Ti substituting for Eu in EuLaI4 in C2/c (1 in 4) was studied in hybrid DFT (HSE06), where its electron spin polarization in an energy window around EF equals 37.26 %, its net spin magnetization integrated over the cell equals 23.67 μB and its highest spin moment of any atom equals 6.986 μB.
CaO6RuZn3 in R-3c was studied in DFT (r2SCAN), where its net magnetic moment μ equals 0.18 μ_B/atom.